First-principles data

gaseous Co(PF3)3, name: tris(trifluorophosphine)cobalt by binary-encounter-Bethe (BEB) theory on Hartree-Fock orbitals with an ωB97M-V threshold (remark: not checked against measurements; Hartree-Fock's electronic state may differ from DFT's) => total electron-impact ionization cross section at 10 eV 0.237 Å², total electron-impact ionization cross section at 12 eV 0.495 Å², total electron-impact ionization cross section at 15 eV 0.979 Å², total electron-impact ionization cross section at 20 eV 2.24 Å², total electron-impact ionization cross section at 30 eV 7.13 Å², total electron-impact ionization cross section at 50 eV 13.1 Å²
TiN(100) (clean surface), reaction RuCp2 → C10H9Ru* + H* (by C-H scission, on the surface's metal atoms; RuCp2 = bis(cyclopentadienyl)ruthenium) at a full inhibitor layer of butylphosphonic acid (bound by BuPO3H2 → PC4H10O3* + ½ H2; 5.6 per nm²), less one molecule per cell,, 1.78 nm² cell, gas at 10 Pa by transition-state theory on rev-vdW-DF2//r2SCAN+rVV10 (remark: not checked against measurements; from a constrained structure, not a true saddle; the final products' energy is unknown; with estimated vibrations) => base-10 logarithm of the per-site net rate in s⁻¹ at 150 °C, assuming no competing reactions -60.2, base-10 logarithm of the per-site net rate in s⁻¹ at 250 °C, assuming no competing reactions -48.6, base-10 logarithm of the per-site net rate in s⁻¹ at 350 °C, assuming no competing reactions -40.7
CF2 adsorbed on Co(0001) by optB88-vdW//rev-vdW-DF2 (remark: the same calculation in rev-vdW-DF2 missed its lab check) => formation energy referenced to gas-phase HF, CH4 and H2 2.21 eV
amorphous In-Ga oxide (In:Ga = 3:1), O atom (bonded to 4 In; 3.05 Å from the defect) at interstitial H (charge -1; as a hydroxyl; nearest metals In at 2.6 Å, In at 2.8 Å, In at 2.8 Å, In at 2.9 Å and Ga at 3.0 Å) by r²SCAN (remark: such values missed their lab check; a learned potential made the glass; the structure isn't a minimum in HSE06; it may ionize in a larger cell; metals trap two of the electrons, and in HSE06 such forms are almost never as stable as charge +1; includes a lasting rearrangement of the glass) => ¹⁷O quadrupole coupling constant (C_Q) 3.05 MHz, EFG asymmetry parameter η 0.77